First-principles data

Cl10 Cs3 O1 Ru2 (#139) was studied in r²SCAN+rVV10, where its magnetization M equals 0.0 Bohr magnetons per atom. Within r²SCAN+U, alpha-CrPO4-type SrCo2Fe(PO4)3 is found to have a magnetization M of 0.0 Bohr magnetons per atom.